DFT results

Q: What does DFT-PBEsol give for a sheet of ordered WS0.5Se1.5 (remark: doubtful)?
A: The electron effective mass m* is 0.45 m_e.

Task: estimate the mBJ result for YIn4N5 [I4/m, tetragonal].
Answer: electron effective mass m* 0.17 m_e